First-principles data

| Compound | System | Method | Remark | Result |
|---|---|---|---|---|
| niobium-doped P6₃mc ZnO with 2.08% substitution on the zinc sublattice (8.8×10²⁰ dopant atoms/cm³) | periodic array of neutral dopants, at the undoped r2SCAN lattice, site symmetry m, no spin-orbit coupling | TASK on r2SCAN geometries | the same calculation in HSE06 missed its lab check; another form is close in energy, and other methods may prefer it; dopant states pin the Fermi level, so the carrier count is an estimate | Moss–Burstein shift from rigid-band filling of the pure host to the same electron concentration 1.429 eV; electron optical mass (pristine host, rigid-band model, same carrier concentration) 0.482 m_0; rigid-band unscreened plasma energy of the pristine host at equal electron density 2.03 eV |
| α-cristobalite SiO2(101) with 4.9 single silanols per nm² | C atom (in a molecule with no bond to the surface; bonded to 3 H and C; one of 6 alike) of intact adsorbed SiH2(NHtBu)2, coverage 0.61 per nm² | r2SCAN ΔSCF on r2SCAN+rVV10 geometries | not checked against measurements | core-level C 1s binding-energy shift (relative to C bonded to 3 H and C in gaseous SiH2(NHtBu)2) 0.24 eV; initial-state part of the C 1s shift (relative to C bonded to 3 H and C in gaseous SiH2(NHtBu)2) 0.81 eV; final-state (screening) part of the C 1s shift (relative to C bonded to 3 H and C in gaseous SiH2(NHtBu)2) -0.57 eV |
| gaseous CuH(acac) | name: (acetylacetonato)hydridocopper | binary-encounter-Bethe (BEB) theory on Hartree-Fock orbitals with an ωB97M-V threshold | not checked against measurements; Hartree-Fock's electronic state may differ from DFT's | total ionisation cross section σ$_{ion}$ for 10 eV electrons 0.195 Å²; total ionisation cross section σ$_{ion}$ for 12 eV electrons 0.695 Å²; total ionisation cross section σ$_{ion}$ for 15 eV electrons 1.79 Å²; total ionisation cross section σ$_{ion}$ for 20 eV electrons 4.68 Å²; total ionisation cross section σ$_{ion}$ for 30 eV electrons 9.59 Å²; total ionisation cross section σ$_{ion}$ for 50 eV electrons 14.3 Å² |
| O-atom loss on electron ionization of gaseous FeO$_{2}$ (products: FeO⁺ + O + 2 e⁻) | - | PBE0-D3(BJ)//ωB97X-D3(BJ) | not checked against measurements; a ground state's spin is unsure | thermochemical threshold at 0 K 12.38 eV |
| amorphous InGaZnO4 | O atom (neighbours Ga at 1.97 Å (which has 4 O), Zn at 2.03 Å (5 O), In at 2.09 Å (5 O), In at 2.33 Å (4 O); 2.39 Å from the defect) at an O vacancy (charge 0; the missing O was bonded to 1 In, 2 Ga and 1 Zn; nearest metals In at 1.6 Å, Zn at 2.0 Å, Ga at 2.3 Å, Ga at 2.5 Å and Ga at 2.8 Å) | r2SCAN meta-GGA | not checked against measurements; a learned potential made the glass; with the core hole its sign may differ | O 1s binding energy shift in the initial-state approximation, relative to the O mean in the pristine film 0.10 eV; O 1s binding energy shift in the initial-state approximation, relative to the same atom without the defect 0.74 eV |
| hydroxylated wurtzite ZnO(0001), with 5.6 bridging OH per nm² | reaction O-ZnEt* + O3 → O-Zn(OOOEt)* (oxidant's insertion; following O-H* + ZnEt2 → O-ZnEt* + C2H6; the grafted Zn is bonded to one O and one OH of the surface), 1.08 nm² cell | HSE06-D3(BJ)//r2SCAN+rVV10 | not checked against measurements; an electron probably moves on adsorption; its electronic state is in doubt; one determinant describes ozone poorly; the polar slab has an unscreened field; the surface has already gained unpaired spins | activation energy from the adsorbed state 0.15 eV |
| hexagonal gallium nitride | Sc–H complex (Sc$_{\mathrm{Ga}}$–H$_{\mathrm{i}}$), μ$_{tot}$(q = 0) = 1 μB, μ$_{tot}$(q = -1) = 0 μB | DD-r2SCAN | one charge is never the lowest (negative U); the pair isn't bound at some charges; from an extrapolated curve; such barriers missed their lab check, and real ones can be far lower | classical hole capture barrier at charge -1 from the configuration coordinate diagram 0.62 eV |
| the gas-phase dissociative ionization e⁻ + Bi(NH2)2 → Bi(NH2)⁺ + NH2 + 2 e⁻ | - | PBE0-D3(BJ)//ωB97X-D3(BJ) | not checked against measurements | thermochemical threshold at 0 K 9.29 eV |